Compound  Symmetry  Case  Theory  Remark  Result
Co$_{6}$NiPd  C2/m  -  r²SCAN with spin–orbit coupling  -  magneto-crystalline anisotropy energy density K$_{MCA}$ 0.0057 MJ/m³; magneto-crystalline anisotropy energy E$_{MCA}$ 0.0005 meV per magnetic atom
GaIr$_{2}$Ni$_{4}$Si  P$\bar{4}$m2  iridium-193 Mössbauer spectra  r2SCAN  -  ΔE$_{Q}$(Ir) 1.11 mm/s; electric field gradient V$_{zz}$ at Ir 7.14 ×10²¹ V/m²; EFG asymmetry parameter η at the Ir site 0.24
GdLaN$_{2}$  R$\bar{3}$m  -  r²SCAN with spin–orbit coupling  -  orbital contribution to the Gd magnetic moment with spins oriented along the c axis 0.011 Bohr magnetons; orbital moment per Gd atom (M ∥ a) 0.010 Bohr magnetons
LaPdPtGa  P-3m1  -  r2SCAN  -  electric field gradient V$_{zz}$ at Pt 16.0 ×10²¹ V/m²; EFG asymmetry parameter η at the Pt site 0.00
La$_{4}$Pt$_{4}$Sr  I4/m  -  r2SCAN  -  electric field gradient V$_{zz}$ at Pt -11.5 ×10²¹ V/m²; EFG asymmetry parameter η at the Pt site 0.28
Au$_{4}$Ca$_{2}$Pd$_{3}$  Fmmm  -  r2SCAN  -  electric field gradient V$_{zz}$ at Au -17.8 ×10²¹ V/m²; EFG asymmetry parameter η at the Au site 0.53
Fe$_{2}$Si$_{2}$Y  I4/mmm  -  r²SCAN with spin–orbit coupling  -  magneto-crystalline anisotropy energy density K$_{MCA}$ -0.66 MJ/m³; magneto-crystalline anisotropy energy E$_{MCA}$ -0.16 meV per magnetic atom
PbGeO$_{3}$–LaLu$_{0.25}$Al$_{0.75}$O$_{3}$ heterointerface grown on PbGeO$_{3}$(001)  -  -  a dielectric-dependent hybrid with spin–orbit coupling  the hole barrier from the first layer into the second missed its lab check  valence band offset ΔE$_{v}$ (positive if lower in LaLu0.25Al0.75O3) 0.643 eV
Fe2Ni5Ga  Fmmm  -  r²SCAN with spin–orbit coupling  -  magneto-crystalline anisotropy energy density K$_{MCA}$ 0.57 MJ/m³; magneto-crystalline anisotropy energy E$_{MCA}$ 0.053 meV per magnetic atom; anisotropy field B$_{a}$ 1.3 T; hardness parameter κ 0.76; theoretical (BH)_max 242 kJ/m³
Ca2Au2In  Immm  -  r2SCAN  -  electric field gradient V$_{zz}$ at Au 25.0 ×10²¹ V/m²; EFG asymmetry parameter η at the Au site 0.38
Ta2FePt9  P4/mmm  -  r2SCAN  -  electric field gradient V$_{zz}$ at Ta 1.41 ×10²¹ V/m²; EFG asymmetry parameter η at the Ta site 0.60; size of the Ta NMR quadrupolar coupling C$_{Q}$ 108 MHz; max. NQR freq. (Ta) 22.3 MHz; electric field gradient V$_{zz}$ at Fe 13.4 ×10²¹ V/m²; EFG asymmetry parameter η at the Fe site 0.10
AuLaZn$_{4}$  Cmcm  -  r2SCAN  -  electric field gradient V$_{zz}$ at Au 8.94 ×10²¹ V/m²; EFG asymmetry parameter η at the Au site 0.63
AuRbTe$_{3}$Th  Cmcm  gold-197 Mössbauer spectra  r²SCAN+rVV10  -  ΔE$_{Q}$(Au) -0.45 mm/s; electric field gradient V$_{zz}$ at Au -4.25 ×10²¹ V/m²; EFG asymmetry parameter η at the Au site 0.17
Mo$_{6}$S$_{8}$Sc  P1  -  r2SCAN  -  elastic constant C$_{46}$ 0.5 GPa
Zr2AtCl5  Amm2  -  r²SCAN+rVV10 shifted to the HSE06 gap  -  real part of the complex refractive index at 589 nm 1.57
Ca2Ni4RuGe3  P-4m2  -  r²SCAN with spin–orbit coupling  -  orbital contribution to the Ru magnetic moment with spins oriented along the c axis 0.031 Bohr magnetons; orbital moment per Ru atom (M ∥ a) 0.042 Bohr magnetons
BaNiS$_{3}$Ta  P2$_{1}$/m  -  r2SCAN  -  theoretical bandgap 0.2 eV
Pd$_{2}$PtRh$_{2}$  Cmcm  -  r2SCAN  -  electric field gradient V$_{zz}$ at Pt -1.21 ×10²¹ V/m²; EFG asymmetry parameter η at the Pt site 0.09
HfZrO4  P-1  Gd on Zr's site, in the growth that favours it most  r²SCAN with HSE06 band edges  -  defect formation enthalpy with the Fermi energy at midgap 0.16 eV
CaLaPtCu  Amm2  -  r2SCAN  -  electric field gradient V$_{zz}$ at Pt 23.7 ×10²¹ V/m²; EFG asymmetry parameter η at the Pt site 0.62
Cr$_{2}$Pt$_{9}$V  P4/mmm  -  r²SCAN with spin–orbit coupling  -  orbital contribution to the V magnetic moment with spins oriented along the c axis 0.021 Bohr magnetons; m$_{orb}$(V) for M ∥ [110] 0.035 Bohr magnetons; m$_{orb}$(Cr) for M ∥ [110] 0.115 Bohr magnetons
GePd$_{2}$Sr$_{5}$  I4/mcm  -  r2SCAN  -  electric field gradient V$_{zz}$ at Pd -7.37 ×10²¹ V/m²; EFG asymmetry parameter η at the Pd site 0.14; size of the Pd NMR quadrupolar coupling C$_{Q}$ 118 MHz; max. NQR freq. (Pd) 35.1 MHz; electric field gradient V$_{zz}$ at Ge 1.52 ×10²¹ V/m²; EFG asymmetry parameter η at the Ge site 0.00
orthorhombic Ba$_{2}$O$_{4}$Si  -  Si-site Ni (NiSi), at the defect's most favorable μ limit  r²SCAN with HSE06 band edges  -  formation energy at the VBM for charge state +2 -0.82 eV; formation energy at the VBM for charge state +1 -0.46 eV; formation energy at the VBM for charge state 0 0.80 eV
YPtZnAl2  I4mm  -  r2SCAN  -  electric field gradient V$_{zz}$ at Pt -2.48 ×10²¹ V/m²; EFG asymmetry parameter η at the Pt site 0.00
Pb2TmSbO6  C2/m  -  HSE06  4f levels left out  theoretical SOC-corrected band gap 3.10 eV; theoretical E$_{g}$^dir (with SOC) 3.22 eV
Br$_{6}$IrPd  C2/m  -  r²SCAN+rVV10  -  electric field gradient V$_{zz}$ at Ir 6.41 ×10²¹ V/m²; EFG asymmetry parameter η at the Ir site 0.98; size of the Ir NMR quadrupolar coupling C$_{Q}$ 126 MHz; max. NQR freq. (Ir) 72.7 MHz
KFeIrO6  C2  -  r²SCAN+U  -  electric field gradient V$_{zz}$ at Ir -19.2 ×10²¹ V/m²; EFG asymmetry parameter η at the Ir site 0.95; size of the Ir NMR quadrupolar coupling C$_{Q}$ 379 MHz; max. NQR freq. (Ir) 216 MHz
AlAuY$_{2}$  P4/mmm  gold-197 Mössbauer spectra  r2SCAN  -  ΔE$_{Q}$(Au) -0.01 mm/s
AuScSrTe$_{3}$  P2$_{1}$/m  -  r²SCAN+rVV10  -  electric field gradient V$_{zz}$ at Au 7.71 ×10²¹ V/m²; EFG asymmetry parameter η at the Au site 0.73
polar orthorhombic HfO$_{2}$  Pca2$_{1}$  Hf-site vanadium, at the defect's most favorable μ limit  r²SCAN with HSE06 band edges  further charges may be stable  formation energy at the VBM for charge state +1 -1.23 eV; formation energy at the VBM for charge state 0 0.94 eV; formation energy at the VBM for charge state -1 3.70 eV; formation energy at the VBM for charge state -2 8.25 eV
Al$_{2}$Mg$_{2}$Se$_{5}$  P$\bar{3}$m1  Mg-site Mn (MnMg), at the defect's most favorable μ limit  r²SCAN+rVV10 with HSE06 band edges  -  defect formation enthalpy with the Fermi energy at midgap 0.11 eV
AlCo$_{2}$Zr$_{2}$  P4/mbm  -  r2SCAN  -  Néel temperature T$_{N}$ 350 K; mean-field estimate of the ordering temperature 683 K; paramagnetic Curie–Weiss temperature 298 K